Q: What does MACE-MPA-0 (machine-learned potential) give for a neutral Sb-site vacancy (V_Sb) (site 1 of 4) in MnCoSb₆ (C2/m, monoclinic) (32-site supercell, all Δμ = 0 relative to the elemental phases)?
A: The defect formation energy is 2.09 eV.

Q: What does DFT (PBEsol) give for a neutral Ni-on-Si antisite (Ni_Si) (10-fold site) in PdNiSi₄ (R3̄m, rhombohedral) (24-site supercell, all Δμ = 0 relative to the elemental phases)?
A: The defect formation energy is -0.57 eV.

Q: What does DFT (LDA) give for a neutral Hg-on-Se antisite (Hg_Se) in ordered HgTe₀.₅Se₀.₅ (P4̄m2, tetragonal) (32-site supercell, all Δμ = 0 relative to the elemental phases) (remark: doubtful: it includes the strain energy of another functional's geometry)?
A: The defect formation energy is 3.56 eV.

Q: What does AM05 give for a neutral Sn-on-Si antisite (site 1 of 2) in SnSi6Ge7 (R3) (28-atom cell, from the pure elements) (remark: doubtful: it includes the strain energy of another functional's geometry)?
A: The defect formation energy is 0.23 eV.

Q: What does DFT (r2SCAN) give for a neutral Ru-on-Cu antisite (13-fold site) in Ta6NbRu5Cu2 (Pm) (28-atom cell, from the pure elements) (remark: doubtful: it includes the strain energy of another functional's geometry)?
A: The defect formation energy is -1.04 eV.

Task: estimate the rSCAN result for a neutral O interstitial in TaNbN (P31m) (27-atom cell, from the pure elements) (remark: doubtful: it includes the strain energy of another functional's geometry).
Answer: defect formation energy -1.50 eV

Task: estimate the vdW-DF-C09 result for a neutral Se vacancy (site 3 of 7) in Mo4Se7Te (P3m1) (36-atom cell, from the pure elements) (remark: doubtful: it includes the strain energy of another functional's geometry).
Answer: defect formation energy 3.24 eV

Q: What does DFT (r2SCAN) give for a neutral Al-site vacancy (V_Al) (6-fold site) in ordered In₀.₅Ga₀.₅AlO₃ (Cm, monoclinic) (30-site supercell, all Δμ = 0 relative to the elemental phases) (remark: doubtful: it includes the strain energy of another functional's geometry)?
A: The defect formation energy is 12.38 eV.

Task: estimate the DFT (PBEsol) result for a neutral C-site vacancy (V_C) in Hf₂Ti₂CN₃ (R3m, rhombohedral) (32-site supercell, all Δμ = 0 relative to the elemental phases).
Answer: defect formation energy 1.48 eV

Q: What does SevenNet-0 (machine-learned potential) give for a neutral Nb-site vacancy (V_Nb) in A15 Nb₃Pt (Nb-rich case, periodic cell with 32 atoms)?
A: The defect formation energy is 2.12 eV.

Task: estimate the WC result for a neutral O-site vacancy (V_O) (4-fold site) in ferroelectric orthorhombic hafnium oxide (O-rich case, periodic cell with 24 atoms) (remark: doubtful: it includes the strain energy of another functional's geometry).
Answer: defect formation energy 6.47 eV

Q: What does DFT (PBEsol) give for a neutral interstitial H atom (Hᵢ) in germanium nitride (P31c, trigonal) (N-rich case, periodic cell with 28 atoms)?
A: The defect formation energy is 1.39 eV.

Task: estimate the MACE-MPA-0 (machine-learned potential) result for a neutral P-on-Ga antisite (P_Ga) in GaAl₂As₂P (P3m1, trigonal) (24-site supercell, all Δμ = 0 relative to the elemental phases).
Answer: defect formation energy 1.69 eV

Q: What does DFT (PBEsol) give for a neutral P vacancy in zinc-blende GaP (F-43m) (32-atom cell, P-rich)?
A: The defect formation energy is 3.58 eV.

Task: estimate the DFT (r2SCAN) result for a neutral O-site vacancy (V_O) (site 2 of 2) in beta-potassium carbonate (36-site supercell, all Δμ = 0 relative to the elemental phases).
Answer: defect formation energy 4.85 eV

Task: estimate the PET-OMat-S (machine-learned potential) result for a neutral Mo-on-S antisite (Mo_S) in 2H-MoSSe (24-site supercell, all Δμ = 0 relative to the elemental phases) (remark: doubtful: it includes the strain energy of another functional's geometry).
Answer: defect formation energy 4.86 eV

Q: What does DFT (PBEsol) give for a neutral Ta-site vacancy (V_Ta) (site 1 of 2) in Sr₂CaTa₃O₉ (P4/mmm, tetragonal) (30-site supercell, all Δμ = 0 relative to the elemental phases)?
A: The defect formation energy is 1.42 eV.

Task: estimate the PET-OMat-S (machine-learned potential) result for a neutral B-site vacancy (V_B) in GaBBi₂ (P3m1, trigonal) (36-site supercell, all Δμ = 0 relative to the elemental phases).
Answer: defect formation energy -2.00 eV

Q: What does DFT (PBE) give for a neutral native P interstitial (Pᵢ) in Ga₃Al₃P₅As (P1, triclinic) (24-site supercell, all Δμ = 0 relative to the elemental phases)?
A: The defect formation energy is 3.31 eV.

Task: estimate the MACE-MPA-0 (machine-learned potential) result for a neutral Si vacancy (site 2 of 4) in SiGe (P3m1) (32-atom cell, Ge-rich) (remark: doubtful: the cell, or its vacuum, may be too small for this result).
Answer: defect formation energy 2.80 eV

Task: estimate the r2SCAN+D3(BJ) result for a neutral Ca-on-Mg antisite (Ca_Mg) in CaMgHf₂P₄ (P4/mmm, tetragonal) (64-site supercell, all Δμ = 0 relative to the elemental phases).
Answer: defect formation energy -1.23 eV

Task: estimate the optB88-vdW result for a neutral Te-site vacancy (V_Te) (site 3 of 4) in ordered Mo₀.₅W₀.₅Te₂ (P1̄, triclinic) (24-site supercell, all Δμ = 0 relative to the elemental phases) (remark: doubtful: it includes the strain energy of another functional's geometry).
Answer: defect formation energy 2.83 eV

Q: What does DFT (LDA) give for a neutral P-site vacancy (V_P) in LiFeP (P4/nmm, tetragonal) (24-site supercell, all Δμ = 0 relative to the elemental phases) (remark: doubtful: it includes the strain energy of another functional's geometry)?
A: The defect formation energy is 4.77 eV.

Q: What does DFT (r2SCAN) give for a neutral C-site vacancy (V_C) in 2H-silicon carbide (Si-rich case, periodic cell with 36 atoms) (remark: doubtful: it includes the strain energy of another functional's geometry)?
A: The defect formation energy is 4.68 eV.